{"compound": "zircon (ZrSiO₄)", "system": "P substitutional on O", "method": "G0W0 from r²SCAN + r²SCAN relaxation energies", "remark": "an unsure finite-size correction; the host's gap may be too narrow; not converged with the cell's size; not checked against measurements", "transition level above valence band (+5/+3) [eV]": 2.81, "transition level above valence band (+3/+1) [eV]": 3.13}
{"compound": "F/Mo(100) at a coverage of 2.5 atoms/nm²", "system": "recoil ejection of MoF from the surface, MoF with its shared ligands kicked outward normal to the surface, its Mo bonded to 9 surface Mo atoms and its F atoms making 1 bonds to surface Mo, Mo 1.67 Å under the uppermost atom, 0.79 nm², 0 K, one run at 7.908 eV recoil", "method": "r²SCAN molecular dynamics", "force pulling the MoF back (at 15.34 fs) [eV/Å]": 3.90, "force pulling the MoF back (at 31.86 fs) [eV/Å]": 2.89, "force pulling the MoF back (at 50.37 fs) [eV/Å]": 2.25, "force pulling the MoF back (at 73.57 fs) [eV/Å]": 1.79, "force pulling the MoF back (at 96.45 fs) [eV/Å]": 1.51, "force pulling the MoF back (at 128.17 fs) [eV/Å]": 1.16}
{"compound": "hydroxylated (101) face of α-cristobalite (SiO₂) bearing 4.9 Q³ silanols per nm²", "system": "etch step (*O)SiF3 + HF(g) + H2O(g) → *OH + H2O(g) + SiF4(g) (HF breaking the last Si-O back bond, with H2O as the proton's relay), cell area 1.63 nm²", "method": "HSE06-D3(BJ)//r²SCAN+rVV10 with a ωB97M-V cluster correction", "remark": "not checked against measurements", "co-adsorption energy of both molecules before reaction (negative if bound) [eV]": -1.24, "reaction energy (from the separated reactants to the separated products) [eV]": 0.08, "reaction energy (from the separated reactants to the adsorbed products, before desorption) [eV]": -1.04, "desorption energy of both gaseous products [eV]": 1.12}
{"compound": "cubic BAs", "space_group": "F-43m", "system": "K migration by the interstitial mechanism, path: the lowest for long-range travel, charge +1", "method": "DFT (PBEsol)", "remark": "not checked against measurements", "lowest principal value of the saddle's elastic dipole less the ground state's orientation average (positive if it expands the crystal) [eV]": -10.3, "middle principal value of the saddle's elastic dipole less the ground state's orientation average (positive if it expands the crystal) [eV]": -5.3, "highest principal value of the saddle's elastic dipole less the ground state's orientation average (positive if it expands the crystal) [eV]": 18.3}